DFT results

crystal, symmetry, functional, energy of formation [eV per atom]
titanium rhenium silicide Ti15ReSi16, Cm, r2SCAN meta-GGA, -0.74
Sc2SiSe, I41/amd, r2SCAN+rVV10, -1.34
Pt-Cu-Al compound PtCu5Al2, Pbam, r2SCAN meta-GGA, -0.34
Nb-In-Ga compound Nb7InGa24, P4/mmm, r2SCAN meta-GGA, -0.22
MoZn, Fd-3m, r2SCAN meta-GGA, 0.12
Mg7NiO8, P4/mmm, r2SCAN+U, -2.83
Sr-Mg-In compound SrMg4In8, I4/mmm, r2SCAN meta-GGA, -0.21
lanthanum indium oxide La3InO6, R-3, r2SCAN meta-GGA, -3.22
A15 Nb3Ga, -, r2SCAN meta-GGA, -0.24
As8Se3, R-3m, r2SCAN+D4, -0.04
copper scandium tin sulfide CuScSnS3, Pnma, r2SCAN+rVV10, -1.13
KZn4As2P, P4/mmm, r2SCAN+rVV10, -0.38
CoRh2O4 (cobalt rhodite), Fd-3m, PBE0, -1.18
hafnium vanadium arsenide HfVAs, I4/mmm, r2SCAN meta-GGA, -0.89
Cu2BeSnTe4, I-4, r2SCAN+rVV10, -0.23
HfW2O8 (hafnium tungstate), C2/c, HSE06 hybrid DFT, -2.50
Ag8Mg3Ga4WF28, P1, HSEsol, -2.30
Sr3Au2Zn3, Cmcm, r2SCAN meta-GGA, -0.52
Ru-Cu-Zn compound RuCuZn2, P4/mmm, r2SCAN meta-GGA, -0.14
SmAg3Te3, R-3, r2SCAN+rVV10, -0.66
copper nickel palladium oxide CuNiPdO4, Imma, r2SCAN meta-GGA, -0.79
Ag2Zn(SCN)4, C2/c, r2SCAN+rVV10, 0.10
strontium lanthanum oxide Sr2La2O5, Cmce, r2SCAN meta-GGA, -3.31
La-Pd-Cu-Ga compound LaPdCuGa2, P4/nmm, r2SCAN meta-GGA, -0.67